DFT results

Al3In2As2Sb3 (space group R3m), -4.5% biaxial strain in the (0001) plane; HSE06; calculated smallest direct gap 0.980 eV; strain energy per atom 49.42 meV/atom; half-trace of the in-plane stress tensor (compression negative) -6.416 GPa
Sn4S7Te (space group R3m); HISS; calculated smallest direct gap 1.463 eV; directionally averaged hole effective mass (harmonic mean) 0.794 m₀
CaAgAsO4 (space group I-4); MGGAC; calculated smallest direct gap 2.666 eV
SrSnV2O8 (space group P-3m1), -4.5% biaxial strain in the (11-20) plane, other dimensions held; LDA; calculated smallest direct gap 3.443 eV
4H-carborundum, -2.4% biaxial strain in the (0001) plane; r2SCAN; calculated smallest direct gap 3.693 eV; vs measured: unstrained SiC (cubic, F-43m): smallest direct gap 6.0 eV (300 K)
gold sesquioxide (space group Fdd2); PBEsol0; calculated smallest direct gap 3.618 eV
aluminium orthovanadate (space group F-43m); B3PW91; calculated smallest direct gap 5.535 eV
Si3Ge2Sn (space group I-4m2), -3.6% uniaxial strain along [001], other dimensions held; revM06; calculated smallest direct gap 1.711 eV
SiNH6F (space group R3m); DD-PBE0; calculated smallest direct gap 9.102 eV
CuAu2FrSe2 (space group C2/m), +2% uniaxial strain along [010], other dimensions held; HSE06; calculated smallest direct gap 2.510 eV
Zn3PbSSe3 (space group P3m1), on the lattice of CdZn3SSe3; DSH; calculated smallest direct gap 2.507 eV
zinc-blende magnesium telluride; HSE06; calculated smallest direct gap 3.277 eV; vs measured: band gap 3.4 eV (zincblende, direct, low temperature)
Li2SnBr6 (space group R-3), at 4 GPa; DD-RSH-CAM; calculated smallest direct gap 4.191 eV
Cd2I3Cl3 (space group C2), +2% biaxial strain in the (001) plane; HSE06; calculated smallest direct gap 3.562 eV
β-tellurium(VI) oxide, at 2 GPa; HSEsol; calculated smallest direct gap 3.002 eV
Zn2BeCdS4 (space group P3m1), on the lattice of MgBeZn2S4; LC-ωPBE; calculated smallest direct gap 8.197 eV
ScNaSSe (space group R3m), on the lattice of ScAgSSe; r2SCAN; calculated smallest direct gap 2.594 eV
FrBrCl (space group C2/m), at 1 GPa; AK13; calculated smallest direct gap 2.678 eV
aluminum monophosphide (space group P42/mnm); evGW@r²SCAN; calculated smallest direct gap 3.033 eV; vs measured: AlP (phase not stated): smallest direct gap 3.62 eV (77 K)
solid hydrogen peroxide (HO) (space group P41212), at 2 GPa; HSE06+D3; calculated smallest direct gap 7.354 eV
BiCuLa2S5 (space group Ima2); HSE06; calculated smallest direct gap 2.347 eV
SnZr2Pb3O9 (space group P3m1), on the lattice of Pb3Zr2TiO9; M06-SX; calculated smallest direct gap 4.435 eV
NaRbTeCl6 (space group P312), -2.4% uniaxial strain along [1-100]; DD-RSH-CAM; calculated smallest direct gap 5.513 eV
BiCuRb2 (space group Cmcm); HSE06; calculated smallest direct gap 1.214 eV; directionally averaged hole effective mass (harmonic mean) 1.608 m₀
zinc metagermanate (space group Amm2), +2.4% uniaxial strain along [010]; HSE06; calculated smallest direct gap 3.351 eV
BeHgMgTe3 (space group Imm2); PBEsol; calculated smallest direct gap 1.026 eV
MgSr5S6 (space group C2/m), +2.4% uniaxial strain along [010], other dimensions held; HSE06; calculated smallest direct gap 3.925 eV; strain energy per atom 4.259 meV/atom; uniaxial stress (tension positive) 2.150 GPa
ZnMg3O4 (space group P-6m2); revPBE0; calculated smallest direct gap 5.166 eV
AgPN2 (space group I-42d), at 16 GPa; HSE06; calculated smallest direct gap 4.543 eV
Pb3GeO4 (space group I4mm); HSE06; calculated smallest direct gap 2.727 eV
AlGa2B2Sb5 (space group R3m); HSE06; calculated smallest direct gap 0.209 eV
Mg5STe4 (space group I-4m2); r²SCAN+D3(BJ); calculated smallest direct gap 2.857 eV